BLYP gives Pd3Se2 (R32, no. 155) a density of states within about 0.2 eV of the Fermi level of 0.387 states/eV per atom.